Computed values

GdInO3 [Pnma], (001) surface, 8.3 Å film; r2SCAN meta-GGA; magnetization M: 1.40 μ_B/atom
Ta2TiPt2Se10 [Cm], sheet, 2 layers; rVV10; cleaving energy: 0.49 J/m²
(1 0 1) Ru₅Ti₄Ge surface [P4/mmm], 9.0 Å thick film; DFT (PBEsol); D(E) averaged from about 0.2 eV below to about 0.2 eV above E_F: 0.509 states/eV per atom
K2AuAsS4 [P21/m], neutral K vacancy (11-fold site), 32-atom cell; DFT (PBEsol); calculated widest band gap in the vicinity of the Fermi level: 0.647 eV; calculated HOMO-LUMO gap: 0.000 eV
Sb₆S₄Te₅ [Cm], 2D slab, 1L; rVV10; cleaving energy: 0.40 J/m²
WV₄Ti [F-43m], niobium at the tungsten position (Nb_W), 1/4 substitution; BLYP (remark: doubtful: it includes the strain energy of another functional's geometry); energy of substitution: 0.23 eV
VLiRb₂F₆ [Fm-3m], cobalt at the vanadium position (Co_V), 1/4 substitution; DFT-LDA (remark: doubtful: the average over energy may be far from the value at the Fermi level itself, and can even change the other way); D(E) averaged from about 0.4 eV below to about 0.4 eV above E_F: 0.420 states/eV per atom; spin polarisation of the electronic states near the Fermi level: 49.69 %
ZnHf₄N₃ [P6₃/mmc], fluorine at the nitrogen position (F_N) (site 2 of 2), 1/18 substitution; DFT (PBEsol); D(E) averaged from about 0.4 eV below to about 0.4 eV above E_F: 0.349 states/eV per atom
RbLaSe2 [R-3m]; HSE06 hybrid DFT; calculated widest band gap in the vicinity of the Fermi level: 3.074 eV; calculated HOMO-LUMO gap: 3.074 eV
IrLa₆P₂Se₃ [P-1], neutral interstitial hydrogen atom (Hᵢ), 36-atom supercell; DFT (PBEsol); D(E) averaged from about 0.4 eV below to about 0.4 eV above E_F: 0.477 states/eV per atom
(0 1 0) Ag₂Te₃ surface [Immm], 4.3 Å thick film; DFT (PBEsol); D(E) averaged from about 0.2 eV below to about 0.2 eV above E_F: 0.494 states/eV per atom
CuAuBa₂As₂ [P-6m2], nickel at the copper position (Ni_Cu), 1/4 substitution; r²SCAN+SOC; D(E) averaged from about 0.4 eV below to about 0.4 eV above E_F: 0.244 states/eV per atom
Zn₃Au₃Ca [P6₃/m]; DFT (PBEsol); volume: 17.8 Å3/atom
CrTaN [P31m], carbon at the nitrogen position (C_N) (site 2 of 2), 1/9 substitution; r²SCAN+rVV10; D(E) averaged from about 0.4 eV below to about 0.4 eV above E_F: 0.654 states/eV per atom
(0 1 0) Ni₅Si surface [Cmmm], 20.4 Å thick film; AM05; D(E) averaged from about 0.2 eV below to about 0.2 eV above E_F: 1.238 states/eV per atom; spin polarisation of the electronic states near the Fermi level: -17.54 %; largest single-site spin moment (m_max): 0.204 μ_B
WTaGe₂Si₂ [P4/mmm], neutral germanium-on-tungsten antisite (Ge_W), 24-atom supercell; r2SCAN meta-GGA; mean outward NN displacement Δr around the defect: 0.082 angstrom; maximum displacement of a host atom from its unrelaxed position: 0.091 angstrom
(1 0 0) PtB surface [I4/mmm], 5.7 Å thick film; TM (remark: doubtful: it includes the strain energy of another functional's geometry); surface energy per unit area: 2.29 J/m²
W₂Ta₅ [R-3m], neutral tantalum-on-tungsten antisite (Ta_W), 28-atom supercell; DFT (PBEsol); D(E) averaged from about 0.4 eV below to about 0.4 eV above E_F: 1.000 states/eV per atom
Cu₄O₃ [I4₁/amd], arsenic at the oxygen position (As_O) (site 2 of 2), 8.33% As-doped; DFT (PBEsol); lattice constant c: 9.766 angstrom; mean dopant–neighbour distance over the 4 closest atoms: 2.249 angstrom; per-atom volume change ΔV/V_0: 3.960 %
InBi [Cmce]; HLE17; D(E) averaged from about 0.4 eV below to about 0.4 eV above E_F: 0.559 states/eV per atom
ZnY₄N₃ [P6₃/mmc], neutral yttrium vacancy (V_Y) (6-fold site), 48-atom supercell; r2SCAN meta-GGA; mean outward NN displacement Δr around the defect: 0.218 angstrom; maximum displacement of a host atom from its unrelaxed position: 0.222 angstrom
Hf3TiBi4 [Pmmn], sheet, 1 layer; HSE06+D3(BJ) (remark: doubtful: it includes the strain energy of another functional's geometry); enthalpy of formation: -0.01 eV/atom
Nb₃N₂ [R-3c], neutral interstitial hydrogen atom (Hᵢ), supercell size: 40 atoms, chemical potential limit: Nb-rich; optB88-vdW (remark: doubtful: it includes the strain energy of another functional's geometry); formation energy: 0.12 eV
Fe₁₀ZrSi₂ [C2/m], neutral silicon vacancy (V_Si), supercell size: 26 atoms, reference: pure elements; PET-OMat-S (machine-learned potential); formation energy: 3.12 eV
VScP₂O₈ [C2/m], neutral vanadium interstitial, 36-atom supercell; vdW-DF2; cell spin magnetic moment: 11 μ_B; largest single-site spin moment (m_max): 2.567 μ_B
Ag5In2Sn2 [P-1], (010) surface, 10.1 Å film; PBEsol+D3+SOC; calculated bandgap energy: 0.00 eV
(1 1 0) Ag₃Pd₅ surface [Fmmm], 11.4 Å thick film; r2SCAN meta-GGA; D(E) averaged from about 0.2 eV below to about 0.2 eV above E_F: 0.721 states/eV per atom
(1 0 0) AlZn₂Pt₅ surface [Pbam], 13.5 Å thick film; PET-OMat-S (machine-learned potential); surface energy per unit area: 1.63 J/m²
zinc-blende BeS [F-43m], Bi substituting for Be, 12.5% Bi; AM05; calculated widest band gap in the vicinity of the Fermi level: 0.576 eV; calculated HOMO-LUMO gap: 0.000 eV [lab value: undoped BeS (F-43m): band gap 5.5 eV]
AcNaPo₂ [R-3m]; HSE06 hybrid DFT; calculated bandgap energy: 2.04 eV
(1 0 0) CaBaGe surface [Pnma], 17.0 Å thick film; HSE06 hybrid DFT; electron affinity χ: 3.65 eV
(0 1 0) M-type TaGdO₄ surface, 5.5 Å thick film; DFT (PBEsol); largest single-site spin moment (m_max): 6.833 μ_B